We ran r2SCAN on MnCoB (space group Fmmm, no. 69) and found that its mean Bader charge on manganese atoms is 0.55 e, its mean Bader charge on cobalt atoms is 0.08 e and its mean Bader charge on boron atoms is -0.63 e.
We ran r2SCAN+rVV10 on Pb9TiO11 (space group P4) and found that its mean Bader charge on lead atoms is 1.25 e, its mean Bader charge on titanium atoms is 2.24 e and its mean Bader charge on oxygen atoms is -1.23 e.
We ran r2SCAN on Er5Si3 (space group P6_3/mcm, no. 193) and found that its mean Bader charge on erbium atoms is 1.30 e and its mean Bader charge on silicon atoms is -2.13 e.
We ran r2SCAN on hexagonal yttrium oxide sulfide and found that its mean Bader charge on yttrium atoms is 2.16 e, its mean Bader charge on oxygen atoms is -1.44 e and its mean Bader charge on sulfur atoms is -1.44 e.
We ran r2SCAN+rVV10 on C6H6Au2N4Sn (space group C2/c, no. 15) and found that its mean Bader charge on gold atoms is 0.34 e, its mean Bader charge on tin atoms is 2.06 e, its mean Bader charge on carbon atoms is 0.47 e, its mean Bader charge on nitrogen atoms is -1.47 e and its mean Bader charge on hydrogen atoms is 0.05 e.
We ran r2SCAN on BaAg3 (space group Pnma, no. 62) and found that its mean Bader charge on barium atoms is 1.25 e and its mean Bader charge on silver atoms is -0.42 e.
When Na6BiF12 (space group P-1, no. 2) is calculated with r2SCAN, the mean Bader charge on sodium atoms is 0.90 e, the mean Bader charge on bismuth atoms is 3.01 e and the mean Bader charge on fluorine atoms is -0.70 e.
When La2CeYN4 (space group P2/m) is calculated with r2SCAN, the mean Bader charge on lanthanum atoms is 1.70 e, the mean Bader charge on cerium atoms is 1.91 e, the mean Bader charge on yttrium atoms is 1.95 e and the mean Bader charge on nitrogen atoms is -1.81 e.
When TiNb2Ga (space group P4/mmm, no. 123) is calculated with r2SCAN, the mean Bader charge on titanium atoms is 1.07 e, the mean Bader charge on niobium atoms is 0.03 e and the mean Bader charge on gallium atoms is -1.13 e.
We ran r2SCAN on Pd3Au2Zn4 (space group C2/m) and found that its mean Bader charge on palladium atoms is -0.33 e, its mean Bader charge on gold atoms is -0.57 e and its mean Bader charge on zinc atoms is 0.53 e.
We ran r2SCAN+rVV10 on PbGeS3 (space group P2_1/c, no. 14) and found that its mean Bader charge on lead atoms is 1.12 e, its mean Bader charge on germanium atoms is 1.42 e and its mean Bader charge on sulfur atoms is -0.85 e.
We ran r2SCAN+rVV10 on CsMgInAs2 (space group C2/m, no. 12) and found that its mean Bader charge on cesium atoms is 0.76 e, its mean Bader charge on magnesium atoms is 1.60 e, its mean Bader charge on indium atoms is 0.69 e and its mean Bader charge on arsenic atoms is -1.52 e.